Computed values

formula & space group & system & method & remark & Hf 4f BE shift vs. pristine crystal [eV] & initial-state Hf 4f binding-energy shift with respect to the pristine crystal [eV] & final-state contribution to the Hf 4f core-level shift relative to the perfect crystal [eV] \\
\hline
HfZrO4 & Pc & Sc on Hf's site next to a vacancy of O, polar orthorhombic phase, Hf and Zr in alternate (001) planes, charge -1, on the O site with 2 Hf at 2.13 to 2.25 Å and 2 Zr at 2.13 to 2.26 Å, atom: Hf with 6 O at 2.05 to 2.19 Å, 2.1 Å from the defect & r²SCAN ΔSCF & such values missed their lab check, which had only other elements; the frozen core may make Hf's shifts 10 to 20% too large & -1.00 & -0.53 & -0.47 \\